formula & space group & case & functional & remark & result \\
\hline
Rb3NaRu2O8 & P-3m1 & species: O2 & DFT (r2SCAN) & - & energy to give off O2 2.32 eV per molecule; mass that the first step gives off as O2 1.8 % \\
SrPd2Bi2 & P21/m & (100) surface & r2SCAN+rVV10 & - & work function 3.97 eV \\
KYTe2 & R-3m & - & r2SCANh & - & calculated least direct gap 3.12 eV; calculated band gap with spin-orbit coupling 1.87 eV; density 4.47 g/cm³ \\
orthorhombic aluminum molybdate & - & (100) surface plane & DFT (r2SCAN) & - & adsorption energy of whole H2 in r2SCAN -0.07 eV \\
Ti3GeN2 & P63/mmc & - & DFT (PBEsol) & - & density 5.94 g/cm³; energy above competing phases 7 meV/atom; states at Fermi level 0.43 per eV per atom \\
CaRhAgH6 & F-43m & - & DFT (r2SCAN) & - & magnetic moment 0.00 μB/atom \\
C15 HfNi2 & - & (100) surface plane & DFT (r2SCAN) & on (100), N next to Hf, H to Hf and Ni & barrier to splitting adsorbed NH3 in r2SCAN 0.65 eV; energy of NH3's fragments side by side in r2SCAN -2.08 eV; transition-state energy for splitting NH3 in r2SCAN -0.677 eV \\
ordered Ge0.5Si0.5S2 & I-4 & - & hybrid DFT (HSE06) & - & calculated least direct gap 3.83 eV; calculated band gap with spin-orbit coupling 3.63 eV; density 2.69 g/cm³; energy above competing phases 38 meV/atom \\